{"formula": "hexagonal BiPd", "sg": "P6_3/mmc", "case": "r2SCAN-relaxed structure", "xc": "LAK", "ρ₀λ product along a (constant mean free path approximation) [×10⁻¹⁶ Ω m²]": 9.92, "resistivity–mean free path product for transport along c, constant-λ approximation [×10⁻¹⁶ Ω m²]": 11.8, "ρ0λ from the directionally averaged conductivity in the constant-mean-free-path approximation [×10⁻¹⁶ Ω m²]": 10.5}